Calculated properties

| Compound | Space group | Method | Result |
|---|---|---|---|
| (NH4)2FeF5·H2O | Pbcn | r2SCAN+U+rVV10 | dNN(H–O) 0.99 Å; dNN(N–H) 1.03 Å; dNN(H–F) 1.53 Å; dNN(Fe–F) 1.92 Å |
| Sr9Sn3N2 | No. 164 | DFT (r2SCAN) | dNN(Sr–N) 2.47 Å; dNN(Sr–Sn) 3.70 Å |